Simulation summary

PBE0-D3(BJ)//ωB97X-D3(BJ) gives the dissociative (e,2e) reaction of gas-phase TaFCl2 leading to neutral TaFCl and the Cl⁺ ion (remark: not checked against measurements; a ground state's spin is unsure) a thermodynamic threshold energy at 0 K of 17.77 eV.

r2SCAN on PBEsol geometries predicts that random substitution of silicon by vanadium in hexagonal VSi2 (space group P6222) (12.2 per 100 lattice sites, or 18% of the Si sites) has an estimated relative weight of V states in the Fermi-level PDOS of 94 % and an estimated relative weight of Si states in the Fermi-level PDOS of 6 %.